| Crystal | Space group | System | Method | Result |
|---|---|---|---|---|
| trigonal Ti2MoC2Si | P3m1 | gallium dopant on a silicon site (GaSi) (6-fold site), 1 in 8 | DFT (r2SCAN) | cell parameter a 3.058 angstrom; c lattice constant 17.77 angstrom; relative change in volume per atom 0.443 % |
| cubic BaPt4In | F-43m | strontium dopant on a barium site (SrBa), 1 in 4 | DFT-PBEsol | cell parameter a 7.702 angstrom; mean dopant–neighbour distance over the 16 closest atoms 3.194 angstrom; relative change in volume per atom -0.849 % |